Simulation summary

compound	space group	functional	θ<sub>D</sub> from the mean sound velocity [K]
B<sub>3</sub>N<sub>2</sub>P	Imm2	PET-OMAD-S (machine-learned potential)	1338
MgGeN<sub>2</sub>	R-3m	GGA-PBEsol	820.0